Sn2SSe in R-3m, No. 166, P = 2 GPa by HSE06@PBE (remark: doubtful: the gap is so narrow that the bands may be crossed or inverted) → theoretical smallest valence-to-conduction band gap at the same k-point 0.142 eV
InGaTe2, 2D slab by PBE0@PBE → theoretical smallest valence-to-conduction band gap at the same k-point 2.747 eV